According to r2SCAN, the (112) facet of tetragonal SrRuO4 (I41/a) has a specific surface energy of 0.55 J m⁻².
According to r²SCAN+rVV10, the (102) facet of tetragonal HgInAlSe4 (I-4) has a specific surface energy of 0.59 J m⁻².
According to r²SCAN+rVV10, the (10-11) surface of NiAs-type TiAs (P63/mmc) has a specific surface energy of 1.75 J m⁻².
At the r2SCAN level, the (112) surface of Nb4NiGa (P4/mcc) (no spin) shows a specific surface energy of 2.42 J m⁻².
At the r2SCAN level, the (110) facet of orthorhombic CaAg2Ga (Pnma) shows a specific surface energy of 0.87 J m⁻².
According to r2SCAN, the (101) facet of orthorhombic Rh3Sn4 (Pnma) has a specific surface energy of 0.93 J m⁻².
At the r²SCAN+rVV10 level, the (211) facet of cubic HfZrTc2 (Fm-3m) shows a specific surface energy of 2.94 J m⁻².
At the r2SCAN level, the (10-14) facet of rhombohedral Ag3NSeO3 (R3c) (remark: may be polar) shows a specific surface energy of 0.61 J m⁻².
At the r2SCAN level, the (0001) facet of hexagonal CeNi2Zn (P63/mmc) shows a specific surface energy of 1.16 J m⁻².
According to r2SCAN, the (11-20) facet of hexagonal Ti2IrGa3 (P63/mmc) has a specific surface energy of 1.48 J m⁻².
At the r2SCAN level, the (11-22) facet of 6H-BaRuO3 (P63/mmc) shows a specific surface energy of 1.20 J m⁻².
According to r2SCAN, the (10-11) facet of hexagonal ScZrN2 (P63/mmc) has a specific surface energy of 2.07 J m⁻².
According to r2SCAN, the (211) facet of tetragonal PtBe8Ge7As16 (I-4) has a specific surface energy of 1.01 J m⁻².
According to r2SCAN, the (310) facet of tetragonal Lu2Pd2Sn (P4/mbm) has a specific surface energy of 1.30 J m⁻².
At the r2SCAN level, the (10-14) facet of rhombohedral La2Ni3Ir (R-3m) (no spin) shows a specific surface energy of 1.28 J m⁻².
According to r²SCAN+rVV10, the (101) surface of HgAlI4 (P-1) has a specific surface energy of 0.14 J m⁻².